Formula & Symmetry & System & Method & Mean nearest-neighbour distance [Å] & z$_{max}$ − z$_{min}$ of the slab's atomic positions [Å] & Smallest interatomic separation [Å] \\
\hline
Fe2P-type Pt2Ge & P-62m & (10-10) surface, 11.9 Å film & GGA-PBE & 2.501 & 10.13 & 2.392 \\
MgO$_{3}$Zn$_{2}$ & C2 & (1 0 0)-oriented surface, 4.8 Å thick film & GGA-PBEsol & 1.894 & 3.237 & 1.848 \\